{"compound": "gaseous ZnH(CF3)", "system": "name: hydrido(trifluoromethyl)zinc", "method": "B2GP-PLYP-D3(BJ)//ωB97X-D3(BJ)", "remark": "not checked against measurements", "vertical ionization energy [eV]": 11.07, "adiabatic ionisation potential (AIP) [eV]": 10.18, "adiabatic electron affinity [eV]": 0.26, "VDE of the anion [eV]": 1.26}
{"compound": "gaseous HfCl2(OH)2", "system": "name: dichlorodihydroxohafnium", "method": "CCSD(T)//ωB97X-D3(BJ)", "remark": "not checked against measurements", "vertical ionization energy [eV]": 11.45, "adiabatic ionisation potential (AIP) [eV]": 10.80, "adiabatic electron affinity [eV]": 0.22, "VDE of the anion [eV]": 2.09}